rVV10+SOC run on Os₂PuSi₂ (I4/mmm, no. 139) finished: net moment = 0.89 μB/atom
DFT-r2SCAN run on ordered AlAs₀.₅Sb₀.₅ (Aem2, no. 39) finished: calculated smallest direct gap = 1.373 eV
PET-MAD-S 1.6+D3(BJ) (machine-learned potential) run on C14H14N4O4 (P-1), at 1 GPa finished: lowest optical phonon at the zone centre (negative if imaginary) = 78.51 cm⁻¹
rSCAN run on RuSi (Fm-3m) finished: density of states within about 0.2 eV of the Fermi level = 0.372 states/eV per atom
MS-B86bl run on Mo3Zn (Pm-3n) finished: volume = 14.9 Å³/atom
MACE-MPA-0 (machine-learned potential) run on ZnMnF6 (P312) (remark: without LO-TO splitting) finished: top optical phonon = 548 cm-1
DFT-r2SCAN run on Ga₂BAs₂Sb (P3m1, no. 156) finished: shear modulus (Hill average) = 49.19 GPa, Young's modulus (Hill average) = 121.3 GPa, elastic constant C11 = 140.3 GPa, elastic constant C12 = 45.98 GPa, elastic constant C13 = 29.15 GPa, elastic constant C33 = 194.9 GPa
HISS run on RuZrTi₂N₄ (P-6m2, no. 187) finished: volume = 10.4 Å³/atom
BEEF-vdW run on Mg₃BeTeS₃ (Amm2, no. 38) finished: onset of strong absorption (10 per μm) = 3.829 eV, reflectance at 589 nm = 16.76 %, refractive index at 589 nm = 2.386, extinction coefficient at 589 nm = 0.000, refractive index at 193 nm = 2.426, extinction coefficient at 193 nm = 1.947
DFT-HSE06 run on NaHSe (Cc) finished: onset of strong absorption (10 per μm) = 5.008 eV, reflectance at 589 nm = 8.015 %, refractive index at 589 nm = 1.790, extinction coefficient at 589 nm = 0.000, refractive index at 193 nm = 2.409, extinction coefficient at 193 nm = 0.822
DFT-PBEsol run on Ca2GeS4 (P21/m), -1.2% uniaxial strain along [001] finished: energy relative to the unstrained cell = 0.801 meV/atom, uniaxial stress, positive in tension = -0.857 GPa
DFT-HSE06 run on SnBeLi₂Se₄ (I-4, no. 82), at p = 1.5 GPa finished: calculated band gap = 2.95 eV
PET-MAD-S 1.6 (machine-learned potential) run on Pd5Si (Cmmm) (remark: without LO-TO splitting) finished: top optical phonon = 355 cm-1
HSE06+D3 run on TiHf₂SSe₅ (P3m1, no. 156), (0001) biaxial strain, ε = +0.5% finished: strain normal to the (0001) plane = -0.166 %
PET-OMat-S (machine-learned potential) run on CoIrSc₂ (P4/mmm, no. 123), P4/mmm chemical order, 33% hetero-pairs finished: volume = 16.1 Å³/atom
HSEsol run on iron antimonate (I4₁md, no. 109), ferromagnetic configuration finished: net moment = 0.50 μB/atom
DFT (LDA) run on Rh₂NiTi₃ (P4/mmm, no. 123) finished: density of states within about 0.2 eV of the Fermi level = 1.268 states/eV per atom
DFT-PBEsol run on Zn5Se4Te (P3m1) finished: density = 5.443 g/cm³, mean distance to the nearest neighbour = 2.458 Å, lattice constant a = 4.043 Å, lattice constant c = 33.20 Å, mean distance from the Zn site to its 4 nearest neighbours = 2.482 Å
DFT-HSE06 run on Ga₂Y₃Mg (P4/mmm, no. 123) finished: lowest optical phonon at the zone centre (negative if imaginary) = 83.90 cm⁻¹
MACE-MPA-0 (machine-learned potential) run on CaGe₃Te₄ (Pm, no. 6) (remark: without LO-TO splitting) finished: top optical phonon = 170 cm-1
HSEsol+SOC run on Ta₅Sc (P-62m, no. 189), at p = 1 GPa (remark: doubtful: it includes the strain energy of another functional's geometry) finished: enthalpy relative to the Cm structure = 69.89 meV/atom
DFT-r2SCAN run on Re₇V₂ (P-3m1, no. 164), (0001) biaxial strain, ε = -2.4% finished: density of states within about 0.2 eV of the Fermi level = 0.706 states/eV per atom, energy relative to the unstrained cell = 32.92 meV/atom, mean in-plane stress, positive in tension = -15.77 GPa
evGW@r2SCAN run on Bi4Te4SeS (P2/m), -0.75% uniaxial strain along [010] finished: calculated smallest direct gap = 0.735 eV
r2SCAN+rVV10 run on In₂ZnNb₃ (P4/mmm, no. 123), at p = 12 GPa (remark: doubtful) finished: density of states within about 0.2 eV of the Fermi level = 0.362 states/eV per atom